compound & case & theory & remark & result \\
\hline
reaction Al(CH3CH(CH2)CH3)* → Al* + CH3CH(CH2)CH3* on Al/Cu-terminated η2-CuAl(001) (axes b < c < a) & - & rev-vdW-DF2 & the barrier may be too low, as DFT didn't follow the whole path & Al-C bond length in the transition state (breaking bond) 2.63 Å; TS imaginary mode frequency with a frozen slab (absolute value) 16 cm^-1; Bader charge on the adsorbate in the transition state (net) -0.49 e; ZPE correction to the forward barrier -0.03 eV \\
reaction Al(C$_2$H$_5$)Br$_2$* → AlBr$_2$* + C$_2$H$_5$* on Al-terminated D0₂₃-ZrAl$_3$(110) & - & rev-vdW-DF2 & the saddle is mainly another motion than the bond's breaking & Al-C bond length in the transition state (breaking bond) 2.13 Å; TS imaginary mode frequency with a frozen slab (absolute value) 86 cm^-1; Bader charge on the adsorbate in the transition state (net) -1.18 e; ZPE correction to the forward barrier -0.02 eV \\
reaction Al(CH3CH(CH2)CH3)(Me-amd)* → Al(Me-amd)* + CH3CH(CH2)CH3* on Al-terminated Ni2Al3(10-11) & Me-amd: N,N'-dimethylacetamidinate & rev-vdW-DF2 & - & Al-C bond length in the transition state (breaking bond) 2.43 Å; TS imaginary mode frequency with a frozen slab (absolute value) 532 cm^-1; ZPE correction to the forward barrier -0.06 eV \\